DFT results

Task: estimate the r²SCAN+rVV10//rev-vdW-DF2 result for *CH₂NH₂ → *CHNH₂ + *H over Mo(110) (remark: the same calculation in rev-vdW-DF2 missed its lab check).
Answer: activation energy from the adsorbed reactant 0.59 eV

Task: estimate the optB88-vdW//rev-vdW-DF2 result for *CHICO → *CICO + *H over Ru(0001) (remark: the same calculation in rev-vdW-DF2 missed its lab check; probably too high; only an estimate, as no saddle converged; further bonds break past the saddle; the top lies below the separated reactants or products).
Answer: activation energy from the adsorbed reactant 0.89 eV and TS energy vs. gas-phase reactant -2.26 eV